DFT results

- Ca₂AgUS₅ [Cmc2₁, #36]: r2SCAN shifted to the HSE06 gap theoretical offset of the absorption onset above the band gap 0.24 eV, direct absorption onset at α = 10 μm⁻¹ 2.66 eV, coefficient of direct absorption for 589 nm light 1.4 per μm, ideal PCE at 0.5 μm absorber thickness (direct transitions only) 19.8 %
- Cs2Na2CeS4 [C2/m]: r2SCAN+rVV10 shifted to the HSE06 gap theoretical offset of the absorption onset above the band gap 0.35 eV, direct absorption onset at α = 10 μm⁻¹ 2.71 eV, coefficient of direct absorption for 589 nm light 0.00 per μm, ideal PCE at 0.5 μm absorber thickness (direct transitions only) 11.9 %
- Tl5SbSe4 [C2/m]: r2SCAN shifted to the HSE06 gap+SOC theoretical offset of the absorption onset above the band gap 0.10 eV, direct absorption onset at α = 10 μm⁻¹ 1.32 eV, coefficient of direct absorption for 589 nm light 44 per μm, ideal PCE at 0.5 μm absorber thickness (direct transitions only) 7.1 %
- TlCu₃S₂ [C2/m, #12]: r2SCAN shifted to the HSE06 gap theoretical offset of the absorption onset above the band gap 0.29 eV, direct absorption onset at α = 10 μm⁻¹ 2.08 eV, coefficient of direct absorption for 589 nm light 11 per μm, ideal PCE at 0.5 μm absorber thickness (direct transitions only) 24.8 %
- Rb₂CuI₂Cl₂ [Cmce, #64]: r2SCAN+rVV10 shifted to the HSE06 gap theoretical offset of the absorption onset above the band gap 0.02 eV, direct absorption onset at α = 10 μm⁻¹ 2.06 eV, coefficient of direct absorption for 589 nm light 12 per μm, ideal PCE at 0.5 μm absorber thickness (direct transitions only) 21.5 %
- BiRuF₆ [R3̄, #148]: r2SCAN shifted to the HSE06 gap theoretical offset of the absorption onset above the band gap 0.46 eV, direct absorption onset at α = 10 μm⁻¹ 4.11 eV, coefficient of direct absorption for 589 nm light 0.00 per μm, ideal PCE at 0.5 μm absorber thickness (direct transitions only) 2.3 %
- Sb₂TeS₂ [R3m, #160]: r2SCAN+rVV10 shifted to the HSE06 gap theoretical offset of the absorption onset above the band gap 0.01 eV, direct absorption onset at α = 10 μm⁻¹ 1.34 eV, coefficient of direct absorption for 589 nm light 53 per μm, ideal PCE at 0.5 μm absorber thickness (direct transitions only) 31.7 %
- IrSeI [C2/m]: r2SCAN+rVV10 shifted to the HSE06 gap theoretical offset of the absorption onset above the band gap 0.15 eV, direct absorption onset at α = 10 μm⁻¹ 2.07 eV, coefficient of direct absorption for 589 nm light 12 per μm, ideal PCE at 0.5 μm absorber thickness (direct transitions only) 25.1 %
- Lu₂PoO₂ [I4/mmm, #139]: r2SCAN shifted to the HSE06 gap+SOC theoretical offset of the absorption onset above the band gap 0.79 eV, direct absorption onset at α = 10 μm⁻¹ 2.51 eV, coefficient of direct absorption for 589 nm light 5.5 per μm, ideal PCE at 0.5 μm absorber thickness (direct transitions only) 10.6 %
- La₅AgS₈ [I4̄, #82]: r2SCAN shifted to the HSE06 gap theoretical offset of the absorption onset above the band gap 0.42 eV, direct absorption onset at α = 10 μm⁻¹ 3.27 eV, coefficient of direct absorption for 589 nm light 0.00 per μm, ideal PCE at 0.5 μm absorber thickness (direct transitions only) 5.3 %
- CrAsS [Pca21]: r2SCAN shifted to the HSE06 gap theoretical offset of the absorption onset above the band gap 0.56 eV, direct absorption onset at α = 10 μm⁻¹ 2.40 eV, coefficient of direct absorption for 589 nm light 0.00 per μm, ideal PCE at 0.5 μm absorber thickness (direct transitions only) 12.7 %
- RbYbCl3 [P63/mmc]: r2SCAN+rVV10 shifted to the HSE06 gap theoretical offset of the absorption onset above the band gap 0.02 eV, direct absorption onset at α = 10 μm⁻¹ 3.03 eV, coefficient of direct absorption for 589 nm light 0.00 per μm, ideal PCE at 0.5 μm absorber thickness (direct transitions only) 10.1 %